Fe2Pd9Au in P4/mmm was studied in DFT-r2SCAN, where its magnetic moment per atom equals 0.81 μ_B/atom.